Simulation summary

formula & space group & system & functional & remark & result \\
\hline
CoCp2 adsorbed on Co/Si-terminated CoSi(100) precovered with 3.8 I per nm² & - & 1.56 nm² cell & optB88-vdW//rev-vdW-DF2 & the same calculation in rev-vdW-DF2 missed its lab check on clean surfaces; the search may have missed a lower arrangement of the layer & energy of adsorption (negative = exothermic) -2.33 eV; weakening of adsorption relative to the clean surface (positive if weaker) -0.92 eV \\
the aqueous cleavage of the Ge-Ge bond of GeH2(GeH3)-GeH3 (a cluster model of germanium) by water & - & no further explicit waters, etchant at 1 mol/L, direct path with no adduct & r²SCAN-D4/SMD//B3LYP-D4 & this method missed its lab check & free energy of the pre-reaction complex with respect to the isolated reactants at 25 °C 11.4 kJ mol⁻¹; TS ΔG relative to infinitely separated reactants, Ge-O bond formation, Ge-Ge bond cleavage and H transfer, 25 °C 192.9 kJ mol⁻¹; free energy of the product complex with respect to the isolated reactants at 25 °C 34.6 kJ mol⁻¹ \\
gaseous Mo(C2H4)(CO)2 & - & name: dicarbonyl(ethylene)molybdenum & G0W0@ωB97X-D3(BJ)//ωB97X-D3(BJ) & not checked against measurements & ionization energy of occupied level 1, counted from the highest, degenerate levels grouped 7.3 eV; ionization energy of occupied level 2, counted from the highest, degenerate levels grouped 7.7 eV; ionization energy of occupied level 3, counted from the highest, degenerate levels grouped 8.1 eV; ionization energy of occupied level 4, counted from the highest, degenerate levels grouped 10.6 eV; ionization energy of occupied level 5, counted from the highest, degenerate levels grouped 12.7 eV; ionization energy of occupied level 6, counted from the highest, degenerate levels grouped 13.7 eV \\
amorphous SiO2 with 1.4 free OH per nm² & - & etch step (*O)3SiF + HF(g) + NH3(g) → (*O)2SiF2 + *OH + NH3(g) (HF breaking the Si-O back bond, with NH3 as the proton's relay), at the Si that starts bonded to F at 1.58, O at 1.63, O at 1.63 and O at 1.65 Å, whose 1.65 Å bond breaks, 1.45 nm² cell & RPBE//r²SCAN+rVV10 & r2SCAN+rVV10 missed its lab check on barriers; a barrierless path may exist; a higher saddle may lie on the way; one patch of a glass that a learned potential made; one site of one small amorphous model; the saddle covers only a later part of the step; the saddle covers only part of the step; the surface is metastable, as it has a lower form & transition-state energy relative to the adsorbed products 1.40 eV \\
OH/H-terminated Ge(100)-(2×1) (one of each per dimer, all OH on the same side of the dimer row) & - & Mo atom (bonded to 2 O and 2 Cl, and to O of the surface) of intact adsorbed MoO2Cl2, areal coverage of 0.78 per square nanometer & r²SCAN ΔSCF on r²SCAN+rVV10 geometries & not checked against measurements; less sure, as electrons probably drifted into a level that the hole pulls down; less sure for a transition metal in a compound & Mo 3d5/2 XPS chemical shift vs. Mo bonded to 2 O and 2 Cl in MoO2Cl2 vapor -3.42 eV; ΔBE_final(Mo 3d5/2) (screening term, vs Mo bonded to 2 O and 2 Cl in gas-phase MoO2Cl2) -3.10 eV \\
the reaction HCOOH* → HCO* + OH* on Ir(111) precovered with 7.8 Cl per nm² & - & 1.03 nm² cell & r²SCAN+rVV10//rev-vdW-DF2 & the same calculation in rev-vdW-DF2 missed its lab check on clean surfaces' barriers; the layer rearranges into a higher form than its reference, and a lower one may exist; the search may have missed a lower arrangement of the layer; it binds differently on the clean surface & coverage-induced shift of the transition-state energy from its clean-surface value, both relative to the gas phase 1.28 eV \\
yttrium aluminum garnet (Y3Al5O12) & - & Cr-for-Y substitution & HSE06 & - & Cr–O nearest-neighbour bond length for charge +2 1.90 Å; off-centre displacement of the Cr atom at charge +2 0.59 Å; Cr–O nearest-neighbour bond length for charge +1 1.96 Å; off-centre displacement of the Cr atom at charge +1 0.49 Å; Cr–O nearest-neighbour bond length for charge 0 1.98 Å; off-centre displacement of the Cr atom at charge 0 0.56 Å \\
Si diffusion along the coincident-site Rh(111)/Si3N4(0001) heterointerface (β-Si3N4) & - & commensurate 25:3 interface supercell, rotated 30°, Si3N4 strained 2%/2% & r2SCAN & this method missed its lab check; an idealized interface & energy of the segregated solute minus that at its most stable site in bulk Rh -0.87 eV \\
bare Pt(111) facet & - & reaction WF6 → WF5* + F* (dissociative adsorption), 1.07 nm² surface cell & transition-state theory on rev-vdW-DF2//r²SCAN+rVV10 & r2SCAN+rVV10 missed its lab check on barriers; a higher saddle may lie on the way; its electronic state is in doubt & log10[k(300 °C)/s⁻¹], starting from the adsorbed state 1.5; log10[k(400 °C)/s⁻¹], starting from the adsorbed state 3.0 \\
cubic yttrium sesquioxide & Ia-3, no. 206 & Co-for-Y substitution, charge +2, spin 3, on the Y site with 6 O at a mean 2.28 Å, about C1 symmetry, nucleus: Co with 4 O at 1.83 to 1.85 Å, part of the defect and with the most spin & DD-PBE0 on HSE06 geometries & a lower, rearranged state exists & N↑ − N↓ in the atom's Voronoi cell 3.326 electrons \\
a-InGaZnO4 surface at a coverage of 6.9 OH/nm² & - & band of the O-H stretch of hydrogen-bonded OH bonded to Ga and In (one mode per cell) at the reacting site before the step O-SiH2(NHtBu)* + H2O → O-SiH2(OH)* + tBuNH2 (earlier: SiH2(NHtBu)2 binds at O-H and loses NHtBu as tBuNH2), cell area 1.2 nm² & PBEsol & not checked against measurements; one small patch, and a learned potential made the glass & surface-normal component of the infrared intensity per cell 380 km/mol \\
beryllium-doped ZrO2 in the polar Pca2_1 phase, Be on 3.12% of cation sites with compensating V_O on 1.56% of O sites & - & epitaxially strained to the (001) plane of the polar phase at 0% biaxial strain, in its own lowest-energy orientation, single Zr31BeO63 SQS & r2SCAN & not checked against measurements & shortest edge length of the pseudo-cubic unit cell 5.089 Å; intermediate pseudocubic lattice constant 5.090 Å; long-axis lattice parameter of the pseudocubic cell 5.286 Å \\
cuprite (red copper oxide) & - & Zn-for-Cu substitution, charge -1, atom: O with 3 Cu at 1.83 to 1.88 Å and 1 Zn at 1.98 Å, 2.0 Å from the defect & r²SCAN ΔSCF & such values missed their lab check; less sure, as charge may have moved towards the hole & O 1s BE shift vs. pristine crystal -1.07 eV; final-state contribution to the O 1s core-level shift relative to the perfect crystal -0.28 eV \\
AlH(CH3)2* → Al(CH3)2* + H* on the Al-terminated NiAl(100) surface & - & - & rev-vdW-DF2 & this method puts whole depositions too far uphill & energy change of the surface reaction, each species adsorbed on its own -0.11 eV \\
hydroxylated hexagonal La2O3(0001) at a coverage of 10.0 OH per nm² & - & band of the symmetric La-O stretch of OH bonded to Hf and two La (one mode per cell) at the reacting site after the step O-H* + O-HfCl3* → (O)2HfCl2* + HCl (earlier: HfCl4 binds at O-H and loses Cl as HCl), cell area 1.2 nm² & rev-vdW-DF2 & one of several forms of this termination; the product may have lower forms & average length of the bonds undergoing the stretching vibration 2.476 Å \\
Si–N scission by HF(aq) at SiF2-NH in cyclo-SiF2NH(SiH2NH) (Si3N4 cluster model) & - & extra explicit waters: 3, etchant: 1 M, mechanism: associative & ωB97M-V/C-PCM//B3LYP-D4 & this method missed its lab check & free energy of the pre-reaction complex with respect to the isolated reactants at 25 °C 34.2 kJ mol⁻¹; Gibbs energy of activation for TS1 measured from the separated reactants (Si-F formation and H transfer, 25 °C) 37.2 kJ mol⁻¹; relative free energy ΔG of the adduct IM1 at 25 °C (separated reactants taken as zero) 30.0 kJ mol⁻¹; free energy of intermediate 2 (an adduct) with respect to the isolated reactants at 25 °C -73.3 kJ mol⁻¹; free energy of the product complex with respect to the isolated reactants at 25 °C -134.8 kJ mol⁻¹ \\
gas-phase protolysis MoCp2Cl2 + HI → MoCpCl2I + CpH & - & - & PBE0-D3(BJ)//ωB97X-D3(BJ) & the same calculation in ωB97M-V missed its lab check on activation energies & enthalpy of the singlet transition state for step 1 of 2 relative to the separated reactants at 298 K 76.5 kJ mol⁻¹ \\
the gas-phase ligand exchange Ta(CH3)3Cl2 + SiCl(CH3)3 → Ta(CH3)2Cl3 + Si(CH3)4 & - & - & r²SCAN-D4//ωB97X-D3(BJ) & not checked against measurements & enthalpy change from reactants to products at 298 K -43.5 kJ mol⁻¹ \\
α-aluminum(III) oxide & R-3c, no. 167 & complex of a La-for-Al substitution and an O-site vacancy, charge +2, atom: Al with 5 O at 1.75 to 1.94 Å, 2.2 Å from the defect & r2SCAN & - & ground-state Bader charge of Al 2.46 e; shift in the QTAIM atomic charge of Al from its value in the defect-free crystal -0.05 e \\
V-for-Ru substitution in amorphous Ru80P20 & - & avg. over sites & RPBE on r²SCAN geometries & not checked against measurements; a learned potential made the glass & site-substitution energy against elemental bulk V and Ru -1.07 eV \\
cleavage of the ZrCl3–OAc bond in gas-phase ZrCl3(OAc) & - & - & CCSD(T)//ωB97X-D3(BJ) & not checked against measurements & bond dissociation energy at 0 K 5.44 eV \\
perovskite cell of 8 SrTiO3 units with co-substitution of 6 Sr by Ba and 6 Ti by Zr & - & 1 SQS cell, stress = 0 & r²SCAN+rVV10 & not checked against measurements & excess energy over a mechanical mixture of 0.25 perovskite SrTiO3 and 0.75 perovskite BaZrO3 121.1 meV per formula unit \\
a shorted capacitor of wurtzite Al0.67Sc0.33N (0001) between Co(0001) electrodes & - & 8 cation planes thick, ordered alloy with zigzag chains of the rarer cation, hcp Co strained to fit the film, abrupt single-domain model & LDA on r²SCAN+rVV10 geometries & the same calculation in HSE06 missed its lab check; an electrode reconstructed & electron barrier height for polarization directed away from the interface 1.18 eV; electron barrier height for polarization directed toward the interface 1.23 eV; p-type SBH (polarization away from the interface) 1.60 eV; hole Schottky barrier height with polarization pointing toward the interface 1.54 eV \\
Mo((CH3)3CN)2(N(CH3)2)2 adsorbed on Si-terminated Mo3Si(110) & - & - & detailed balance with unit sticking on optB88-vdW//rev-vdW-DF2 & the same calculation in rev-vdW-DF2 missed its lab check on binding energies & log10(k_des/s⁻¹) at 200 °C -10.7; log10(k_des/s⁻¹) at 300 °C -4.6; log10(k_des/s⁻¹) at 400 °C -0.4 \\
V_O + H near the interface of a-HfO2 on a-SiO2 (model 2) & - & in the amorphous HfO2, 1.0 Å away from interface 1 & TASK & one site in one model; a metastable level in HSE06; the passivant doesn't stay bonded at the defect; its depth differs with its charge; the same calculation in HSE06 missed its lab check & thermodynamic charge-state transition energy (+2/+1) measured from the valence band top of amorphous HfO2 1.01 eV \\
hydroxylated wurtzite ZnO(10-10) with 3.0 terminal OH, 3.0 bridging OH and 3.0 H2O per nm² & - & reaction O-H* + Si2Cl6 → O-Si(SiCl3)Cl2* + HCl (first ligand exchange; SiCl3 = trichlorosilyl), 1.34 nm² surface cell & ωB97M-V//r²SCAN+rVV10 & not checked against measurements & reaction energy ΔE, separated reactants → separated products -0.99 eV; E(adsorbed products) − E(separated reactants), before desorption -1.17 eV; desorption energy of the volatile product 0.18 eV \\
ZnSe (space group F-43m) doped with 3.4×10²⁰ cm⁻³ In occupying 1.56% of the Zn sublattice & - & non-SOC calculation, ordered array of neutral impurities, host at its undoped r2SCAN lattice constants & TASK on r²SCAN geometries & not checked against measurements; its carriers are neither clearly free nor bound & mean energy of the minority-spin In s level in the conduction band (above the valence band edge) 3.66 eV; bottom of the minority-spin In s level in the conduction band (above the valence band edge) 3.52 eV; top of the minority-spin In s level in the conduction band (above the valence band edge) 3.75 eV; filling of the minority-spin In s level in the conduction band 0.0 %; share on In of the minority-spin In s level in the conduction band 31 % \\
amorphous In-Ga oxide (In:Ga = 1:2) & - & O atom (bonded to 3 Ga; 2.90 Å from the defect) at an O vacancy holding one H (charge -1; as H on metal; the missing O was bonded to 1 In and 2 Ga; nearest metals Ga at 1.7 Å, Ga at 1.9 Å, In at 2.2 Å, In at 3.2 Å and Ga at 3.5 Å) & r2SCAN & such values missed their lab check; a learned potential made the glass; the structure isn't a minimum in HSE06; metals trap two of the electrons, and in HSE06 such forms are almost never as stable as charge +1 & NQCC C_Q for ¹⁷O 6.29 MHz; EFG asymmetry parameter η 0.17 \\
Si3H8* → SiH3SiHSiH3* + H* on Si-terminated IrSi(011) (b < a < c) with 8.9 Cl nm⁻² preadsorbed & - & surface cell area 1.57 nm² & harmonic transition-state theory on rev-vdW-DF2 & this method missed its lab check on clean surfaces' barriers; any barrier to entering the layer is left out & log10 γ (reaction probability per gas-phase collision with the surface, no blocking by the layer, 300 °C) -8.7 \\
Si-terminated TaSi2(10-12) with one Ta atom 1.2 Å below the surface replaced by H & - & H against the vacancy wall, formation of the vacancy counted & r²SCAN+rVV10 on rescaled rev-vdW-DF2 geometries & the same calculation in rev-vdW-DF2 missed its lab check on pure metals; metastable, as the impurity lies lower away from the site & replacement energy of Ta by H, with ½ H2(g) as the H source and solid Ta as the Ta reservoir 2.81 eV; impurity segregation energy, E(this site) − E(same site type 4.2 Å deep) -1.47 eV \\
β-trisilicon tetranitride & - & B-for-Si substitution, zero net charge, N↑ − N↓ = 1 & r2SCAN & - & distance between B and its nearest N neighbour 1.58 Å; B–N stretching force constant for the nearest N atom 6.5 eV/Å²; d(B–N) for the 2nd–3rd nearest N atoms 1.59 Å; k_stretch(B–N) for the 2nd–3rd closest N atoms to B 6.1 eV/Å²; interatomic distance r(B–N) to the 4th closest N atom 1.72 Å; B–N stretching force constant for the 4th nearest N atom -0.7 eV/Å² \\
SiH3CH3 adsorbed on Si-terminated tetragonal MoSi2(112) precovered with 1.8 C6H6 per nm² & - & 1.65 nm² cell & rev-vdW-DF2 & this method missed its lab check on clean surfaces; the clean surface's cell may differ in width & weakening of adsorption relative to the clean surface (positive if weaker) -0.11 eV \\